DFT results

clean NiSi(010) (Pnma setting, b the shortest axis), surface Si atom (bonded to 6 Ni and Si; 1.7 Å below the surface's top heavy atom; one of 8 alike) | PBEsol ΔSCF on r2SCAN+rVV10 geometries (remark: its lab check passed, but had no case like this; the thin slab distorts; the surface is metastable, as it has a lower form) | Si 2p3/2 BE (vs. EF, one-point calibration to experiment) 99.53 eV | silicon 2p3/2 core-electron binding energy shift (ΔCEBE) from the same level in the substrate -0.23 eV
clean Si(100)-p(2×2) surface with asymmetric dimers, surface Si atom (bonded to H and 3 Si; 0.2 Å below the adsorbate-free surface's top heavy atom) beside reacted GeH4 (split into GeH3 (on Si) and H (on Si)), at a coverage of 0.85/nm² | HSE06 ΔSCF on r2SCAN+rVV10 geometries (remark: its lab check passed, but had no case like this; other products may be lower) | Si 2p3/2 BE (vs. E_vac of the adsorbate-free surface, one-point calibration to experiment) 104.19 eV | silicon 2p3/2 core-electron binding energy shift (ΔCEBE) from the same level in the substrate -0.10 eV